| formula | system | method | remark | lower limit of log₁₀[r$_{uptake}$(bare Si)/r$_{uptake}$(HfO$_{2}$)] at 600 °C | upper limit of the log10 uptake rate ratio, bare Si vs. HfO$_{2}$, at 600 °C |
|---|---|---|---|---|---|
| bare (100) face of silicon (asymmetric dimers, p(2×2) periodicity) versus noncrystalline HfO$_{2}$ carrying 6.7 OH groups per square nanometre | initial uptake of SiH4 with no inhibitor, under 10 Pa of precursor | transition-state theory on optB88-vdW//r²SCAN+rVV10 (no better than guessing on published processes) | r2SCAN+rVV10 missed its lab check on sticking probabilities; first steps on ideal surfaces, not a film's selectivity; one patch of a glass that a learned potential made; the limits are for a further step that takes 1 s or no time; this approach missed its lab check on selectivity | 1.8 | 2.9 |